DFT results

compound; case; method; remark; result
gas-phase reaction cyclo[CH2CH2CH2CH2CH2] → cyclo[CH2CH2CH2CH2CH] + H; -; a collision-limit estimate on ωB97M(2)//PBE0-D3(BJ) with Lindemann falloff; not checked against measurements; log10 of an upper bound on the rate constant in s⁻¹ (300 °C, in 100 Pa of N2) -18.9
the gas-phase dissociative electron attachment e⁻ + Bi(NMe2)3 → Bi(NMe2)2 + NMe2⁻; -; B2GP-PLYP-D3(BJ)//ωB97X-D3(BJ); not checked against measurements; thermochemical threshold energy at 0 K 1.52 eV
CHOH(ads) → HCO(ads) + H(ads) on Si-terminated Mo3Si(110); -; optB88-vdW//rev-vdW-DF2; not checked against measurements; reaction energy (each species adsorbed separately) -0.03 eV
InGaZnO4 in a low-density amorphous state at 4.75 g/cm³; In atom (bonded to 5 O at 2.08 to 2.18 Å), quenched, defect-free, sample ID 5; DFT-r2SCAN; "such values missed their lab check, which had only other elements; a learned potential made the glass"; "quadrupole coupling C_Q of ¹¹⁵In -210 MHz; field-gradient asymmetry η 0.66"
Si–O bond cleavage in SiF3-OGe(OH)3 (a cluster model of SiGe oxide) by H3PO4 in aqueous solution; 1 M etchant, 3 more waters treated explicitly, associative channel; PBE0-D3(BJ)/SMD//B3LYP-D4; this method missed its lab check; "Gibbs energy barrier at 25 °C (largest rise from the reactants or any minimum reached first) 35.6 kJ/mol; log10 of the Eyring rate per bond in s⁻¹ (25 °C, 1 mol/L of etchant) 6.6"
aqueous cleavage of the In-O bond of In(OH)2(H2O)-OGa(OH)2(H2O) (a cluster model of an oxide of In, Ga, Zn or Sn, such as IGZO or ITO) by HF2⁻; 3 additional explicit waters, etchant concentration 1 mol/L, via initial coordination of the entering group to the metal; PBE0-D3(BJ)/SMD//B3LYP-D4; "this method missed its lab check; includes the metal's uptake of water; the metal may hold too few waters; forms with a further bridge, which can be much lower, were left out"; "Gibbs energy of the reactant complex relative to the separated reactants (25 °C) -48.2 kJ/mol; Gibbs energy of the first transition state relative to the separated reactants (In-F forms and In-O breaks, 25 °C) -13.3 kJ/mol; Gibbs energy of the first intermediate relative to the separated reactants (with the bond whole and a new group other than water on the metal, 25 °C) -60.8 kJ/mol; Gibbs energy of the second transition state relative to the separated reactants (In-F forms, 25 °C) -29.1 kJ/mol; Gibbs energy of the second intermediate relative to the separated reactants (with the bond whole and a new group other than water on the metal, 25 °C) -65.1 kJ/mol; Gibbs energy of the third transition state relative to the separated reactants (In-O breaks, 25 °C) -28.5 kJ/mol"
the gas-phase reaction BCl3 + H2O → BCl2(OH) + HCl; -; CCSD(T)//PBE0-D3(BJ); "not checked against measurements; the barrier from the reactants' complex may be much higher"; activation enthalpy at 298 K (one step, from separated reactants) 45.7 kJ/mol
gaseous GeOI; name: iodooxogermanium; CCSD(T)//ωB97X-D3(BJ); not checked against measurements; "vertical ionization energy 9.53 eV; adiabatic ionization energy (the cation is rearranged) 8.15 eV; adiabatic electron affinity 3.59 eV"